- monoclinic Mg2CaCl6 [#12], freestanding sheet, 2 monolayers: r2SCAN+D3(BJ) electron affinity χ 2.44 eV
- tetragonal cobalt(II) tantalate(001) surface [#136], slab thickness = 4.5 Å: HSE electron affinity χ 6.12 eV